TiSi in Pnma, Mo on Ti's site
functional: PBEsol on r2SCAN geometries
remark: not checked against measurements
dissolution energy of Mo with elemental bulk Mo and Ti as reference states: 1.02 eV

wurtzite GaN, (Sc_Ga–v_N) defect complex, charge +2, spin 1/2, about Cs symmetry, nucleus: Ga with 4 N at 1.92 to 2.00 Å, 6.04 Å from the atom with the most spin, mean of 2 alike
functional: DD-PBE0 on HSE06 geometries
remark: rough, as it's sensitive to the k-mesh; the isotropic part lacks core polarization
⁶⁹Ga isotropic hyperfine coupling: 14.3 MHz
b(⁶⁹Ga) (axial hf term, A∥ = a + 2b): 1.47 MHz

O_i point defect near the interface of a-HfO2 on a-InGaZn4O7, in a-HfO2, 1.6 Å from interface 2, bonded to 1 O when q = +2 and to 1 Hf + 1 In + 2 Zn when q = -2
functional: r²SCAN
remark: one site in one model; a metastable level in HSE06; the defect moves or rebonds away from this site; its depth differs with its charge; the same calculation in HSE06 missed its lab check
trap energy ET − EV for the 0/-1 transition, with respect to the a-InGaZn4O7 valence band: 1.32 eV

amorphous ternary oxide containing gallium and zinc in a mole ratio of 1 to 2, Zn atom (bonded to 4 O; 2.68 Å from the defect) at interstitial H (charge +1; as a hydroxyl; nearest metals Ga at 2.2 Å, Ga at 2.4 Å, Zn at 2.5 Å, Zn at 2.7 Å and Zn at 2.9 Å)
functional: HSE06 on r2SCAN geometries
remark: such values missed their lab check; a learned potential made the glass; the sign means little, as η is near 1
⁶⁷Zn quadrupolar coupling constant C_Q: -24.2 MHz

the reaction HCOOH* → COOH* + H* on Ru(0001) precovered with 2.9 PF3 per nm², 1.02 nm² cell
functional: rev-vdW-DF2
TS C···H distance (bond cleavage): 1.39 Å
TS imaginary mode frequency with a frozen slab (absolute value): 464 cm^-1
transition-state net Bader charge of the adsorbate: -0.47 e
zero-point energy correction to the forward activation energy: -0.14 eV

ZrB2 in P6/mmm, Na migration by the vacancy mechanism, on Zr's site, paired with a vacancy of Zr
functional: r²SCAN
QTAIM (Bader) net atomic charge of Na at the saddle point: 0.77 e
μ(Na) at the transition state: 0 μB
transition-state relaxation volume: 1.7 Å^3
nearest sodium-boron distance at the transition state: 2.44 Å
nearest sodium-zirconium distance at the transition state: 2.56 Å

HfF4(100) slab, ligand transfer F* + BF2Cl → Cl* + BF3, which hands Cl to a top Hf atom (originally bonded to 6 F), lateral cell area of 1.52 nm²
functional: r2SCAN+rVV10
equilibrium length of the newly formed Cl-Hf bond in the optimized product structure: 2.30 Å

amorphous HfO2 on amorphous In3GaZn2O8, O atom (bonded to 1 Ga at 1.94 Å, 2 In at 2.20 to 2.24 Å and 1 Hf at 2.37 Å; 4.3 Å from the defect's centre; 1.1 Å into the amorphous In3GaZn2O8 from the interface) at an O vacancy (charge +2; 0.5 Å into the amorphous In3GaZn2O8 from the interface) in a stack
functional: HSE06 ΔSCF
remark: atoms' shifts narrowly missed their lab check; one small model of the interface; includes a wider rearrangement of the stack
O 1s core-level shift relative to the same atom in the defect-free structure: 0.70 eV